Simulation summary

We ran r²SCAN, harmonic on BeGeN2 (Pna21) and found that its r2SCAN wavenumber of the lowest Γ-point optical phonon (negative when imaginary) is 183 cm-1, its highest zone-centre mode frequency from r²SCAN, neglecting LO–TO splitting is 823 cm-1, its lowest cell-doubling phonon frequency (r2SCAN, negative if imaginary) is 139 cm-1, its max. imag. phonon freq. (r2SCAN, listed as negative, 0 if none) is 0 cm-1, its upper limit of the r2SCAN phonon spectrum is 933 cm-1 and its mean vibrational frequency from the r²SCAN functional is 545 cm-1.
When PtSiS (Pca21) is calculated with HSE06, the theoretical Eg^dir is 2.35 eV.